- V/SiGe(110) metal-semiconductor junction: DFT (r2SCAN) interfacial energy 0.303 J/m^2
- Zr$_5$Si$_3$/SiGe(110) metal-semiconductor junction: DFT (r2SCAN) interfacial energy 0.810 J/m^2